Compound	Theory	Remark	0 K bond dissociation energy [eV]
unimolecular gas-phase decomposition of Pt(OAc) to Pt + OAc	ωB97M-V//ωB97X-D3(BJ)	not checked against measurements; a ground state's spin is unsure	3.07